Computed values

compound & symmetry & case & functional & remark & result \\
\hline
cubic Sc2O3 & Ia-3 & W incorporated on the Sc sublattice, Wyckoff 8a site, 6-fold coordinated by O, mean neighbour distance 2.12 Å & hybrid DFT (HSE06) & - & zero-phonon transition energy for electron capture by the q = +3 defect 3.02 eV; Franck-Condon shift d_FC for capture of an electron by a center of charge +3 1.03 eV; average phonon energy for electron capture in charge state +3 86 meV; lower bound on the Huang–Rhys factor S for electron capture in charge state +3 12.1; configuration-coordinate crossing-point barrier for electron capture by the +3 charge state 0.95 eV; photoluminescence peak energy for radiative recombination of a conduction-band electron with the defect in charge state +3 1.98 eV \\
zinc-blende SiC & - & Ta incorporated on the C sublattice, 1×10²⁰ cm⁻³ defects in the +3 charge state, Ta displaced on relaxation into an interstitial–vacancy-like pair, without phonon–carrier scattering & HSE06 (partly with r2SCAN force constants) + T-matrix and Boltzmann transport & the same calculation in r2SCAN missed its lab check on dopants that give free carriers & mode-averaged phonon scattering rate at 2 THz due solely to defect-induced mass disorder 3.8 ns⁻¹; mode-averaged phonon scattering rate at 3 THz due solely to defect-induced mass disorder 47 ns⁻¹; mode-averaged phonon scattering rate at 4 THz due solely to defect-induced mass disorder 670 ns⁻¹; mode-averaged phonon scattering rate at 6 THz due solely to defect-induced mass disorder 150 ns⁻¹; mode-averaged phonon scattering rate at 8 THz due solely to defect-induced mass disorder 68 ns⁻¹; mode-averaged phonon scattering rate at 12 THz due solely to defect-induced mass disorder 78 ns⁻¹ \\
amorphous HfO2 film surface with an areal OH density of 6.7/nm² & - & reaction O-H* + Ru(tmm)(CO)3 → O-Ru(CO)3(tmm·H)* (Ru(tmm)(CO)3 = tricarbonyl(trimethylenemethane)ruthenium) at a full inhibitor layer of (dimethylamino)trimethylsilane (bound by SiMe3(NMe2) + H* → SiC3H9* + C2H7N; 2.5 per nm²), less one molecule per cell,, lateral cell area 1.19 nm², under 10 Pa of gas & transition-state theory on rev-vdW-DF2//r2SCAN+rVV10 & not checked against measurements; one patch of a glass that a learned potential made; the product can fall back, so it assumes a further step that takes 1 s; with estimated vibrations & log10 of the net rate per site in s⁻¹ at 150 °C, ignoring competing reactions -17.4; log10 of the net rate per site in s⁻¹ at 250 °C, ignoring competing reactions -16.1; log10 of the net rate per site in s⁻¹ at 350 °C, ignoring competing reactions -15.9 \\
gas-phase reaction TaCl4(NEtMe) → TaCl4(NHMe) + C2H4 & - & - & ωB97M(2)//PBE0-D3(BJ) & not checked against measurements & heat of reaction at 298 K (ΔH, negative if exothermic) 89.8 kJ mol⁻¹ \\
single Co atom on suspended monolayer h-BN with a B monovacancy, 6% biaxial tension applied & - & - & HSE06+rVV10 on r2SCAN+rVV10 geometries & the same calculation in r2SCAN+rVV10 missed its lab check & binding energy at the global-minimum site with respect to the free atom, positive if bound 8.54 eV; energy of the most strongly bound site measured from the adatom state on the pristine sheet -8.08 eV \\
clean Ge0.875Sn0.125(001)-(2×1) strained to Ge (−1.9%) & - & reaction AsH3(g) → AsH2* + H* (dissociative adsorption) at the two atoms of one dimer (bare Ge and bare Ge), A = 2.56 nm² per surface cell & r2SCAN+rVV10 & one random arrangement of the alloy & As–Ge distance for the bond formed in the reaction, in the product 2.44 Å; H–Ge distance for the bond formed in the reaction, in the product 1.54 Å \\
GeSi3 & P-4m2 & interstitial C, ordered alloy & DD-RSH-CAM & a lower state may be missing; this method missed its lab check on levels & emission bandwidth at 300 K for electron capture by a center of charge +1 0.19 eV \\
Cu & Fm-3m & Ga on Cu's site & PBEsol + defect scattering theory & - & residual resistivity increase per at.% of defects, dilute limit 1.15 μΩ cm per at.% \\
trigonal LiNbO3 & - & Ga incorporated on the Li sublattice & DFT (r2SCAN) & - & nearest-neighbour distance d_NN of Ga (neighbour: O), charge +2 1.94 Å; off-center displacement of Ga (charge state +2) 0.07 Å \\
bond-breaking step HCOOH* → HCOO* + H* on chlorine-precovered rhodium (111), 6.0 Cl nm⁻² & - & in-plane cell area 1.01 nm² & harmonic transition-state theory on RPBE//rev-vdW-DF2 & any barrier to entering the layer is left out & log10 of the unblocked reaction probability per gas-surface encounter at 300 °C (no blocking by the layer) -9.7 \\
am-InGaZnO4 & - & O atom (bonded to 2 Ga and 1 Zn; 2.81 Å from the defect) at an O vacancy holding one H (charge -1; as H on metal; the missing O was bonded to 1 In, 2 Ga and 1 Zn; nearest metals Ga at 2.0 Å, Zn at 2.0 Å, Ga at 2.2 Å, In at 2.4 Å and Zn at 3.3 Å) & LAK on r2SCAN geometries & such values missed their lab check; a learned potential made the glass; it may ionize in a larger cell; metals trap two of the electrons, and in HSE06 such forms are almost never as stable as charge +1 & NQCC C_Q for ¹⁷O 4.07 MHz \\
near-interface As dangling bond back-bonded to one Al, one Ga and one In in Al2O3/As-terminated In0.5Ga0.5As(001) & - & 1.1 Å into the In0.5Ga0.5As from interface 1, the upper As-terminated (001) face of In0.5Ga0.5As against Al2O3, total charge +1, reaction: As-H → bare As + H in a nearby bond & HISS & one path at one site in one model; the bonds that change differ from those named; may include a change elsewhere in the stack; not checked against measurements & energy of the transition state relative to the neutral passivated site alone and a hole at the valence edge of In0.5Ga0.5As 1.46 eV; energy of the final state relative to the neutral passivated site alone and a hole at the valence edge of In0.5Ga0.5As 0.55 eV \\
surface dissociation step CH3N* + * → CH3* + N* on Co/Si-terminated CoSi2(110) & - & - & RPBE//rev-vdW-DF2 & not checked against measurements & reaction energy relative to isolated adsorbed species, without coadsorbate interactions 0.71 eV \\
IrAl & Pm-3m & antisite Ir on the Al sublattice & PBEsol + dilute-defect thermodynamics with r2SCAN vibrations & not checked against measurements; pairs of vacancies form at almost no cost in this crystal & log10 c_eq (per lattice site) at 400 °C, stoichiometric composition -16.9; log10 c_eq (per lattice site) at 400 °C, Al-rich by 0.2 at.% -18.2; log10 c_eq (per lattice site) at 400 °C, Ir-rich by 0.2 at.% -15.5 \\
W native oxide, modeled as a-WO3 with 4.1 OH/nm² & - & reaction [C2H3O2]* + Ru(tmm)(CO)3 → [C2H3O2]Ru(tmm)(CO)2* + CO (Ru(tmm)(CO)3 = tricarbonyl(trimethylenemethane)ruthenium) at a full inhibitor layer of acetic acid (bound by AcOH + OH* → C2H3O2* + H2O; 3.4 per nm²), lateral cell area 1.46 nm², under 10 Pa of gas & transition-state theory on optB88-vdW//r2SCAN+rVV10 & not checked against measurements; an unconfirmed saddle; one patch of a glass that a learned potential made; with estimated vibrations & log10 of the first-order rate constant for reaction of the adsorbed species, in s⁻¹, at 250 °C -4.7 \\
iPrOH adsorbed on bare Ta(110) & - & coverage 0.81 × 10¹⁴ cm⁻², molecular state & vdW-DF2 & at best metastable, as a reacted form is lower in r2SCAN+rVV10 & length of the shortest adsorbate-to-surface O-Ta bond 2.49 Å \\
Ru(0001) with 1 ML of H in fcc sites & - & C atom (in C3H7O; bonded to 3 H and C; one of 2 alike) of reacted acetone (turned into C3H7O (with H from the slab, on Ru)), coverage = 0.99/nm2 & RPBE ΔSCF on r2SCAN+rVV10 geometries & other products may be lower; the hole is probably overscreened in this small cell & Fermi-referenced C 1s XPS binding energy calibrated to a single measured peak 284.79 eV \\
WAl5 & P6322 & (10-11) surface, outer planes as cut: Al/W/Al/Al at depths of 0.0/0.3/0.6/1.0 Å & optB88-vdW//rev-vdW-DF2 & not checked against measurements & work function Φ 4.23 eV \\
am-In2O3 & - & O atom (bonded to 3 In; 2.10 Å from the defect) at an O vacancy (charge +2; the missing O was bonded to 3 In; nearest metals In at 2.2 Å, In at 2.4 Å, In at 2.6 Å, In at 3.2 Å and In at 3.6 Å) & LAK on r2SCAN geometries & such values missed their lab check; a learned potential made the glass & NQCC C_Q for ¹⁷O -3.81 MHz \\
Mo & Im-3m & bound vacancy–chlorine pair, nearest neighbors of Cl: 9 Mo & RPBE on rescaled r2SCAN geometries & not checked against measurements & binding energy E_b between the vacancy and the Cl interstitial (zero-point vibrations omitted, positive if binding is favourable) 5.72 eV; zero-point-corrected vacancy binding energy E_bind of interstitial Cl (ZPE from r2SCAN, positive when binding is favorable) 5.76 eV \\
fluorinated rutile SnO2(110), with 4.7 terminal F and 4.7 bridging F per nm², after adsorbing 6.2 HF per nm² & - & removal of one surface atom as SnF4(g), 1.29 nm² cell & RPBE//r2SCAN+rVV10 & not checked against measurements; a rebuilt layer, which a real surface needn't reach; an upper bound; sensitive to the slab's thickness & energy required for removal at the least strongly held site found, any ligands being taken from the surface 0.45 eV \\
Cl⁻ + Ge(NH2)2⁺ ion-pair channel of gas-phase GeCl(NH2)2 under electron impact & - & - & CCSD(T)//ωB97X-D3(BJ) & not checked against measurements & E_th (thermochemical, 0 K) 7.17 eV \\
Ti2N & P4_2/mnm & O at a vacancy trap on the Ti sublattice, oxygen with 5 Ti and 2 N in its coordination shell & DFT (r2SCAN) & - & energy quantum of the softest of the three localised oxygen vibrations with the host held fixed 41 meV; O vibrational energy ħω (middle of three modes, frozen host lattice) 54 meV; highest vibrational mode energy ħω of O (host atoms fixed) 64 meV \\
the gas-phase ligand exchange SiBr4 + AlH(CH3)2 → SiHBr3 + Al(CH3)2Br & - & - & ωB97M-V//ωB97X-D3(BJ) & not checked against measurements & H(TS) − ΣH(isolated starting reactants) at 298 K for step 2 of 2 on the singlet path -9.4 kJ mol⁻¹ \\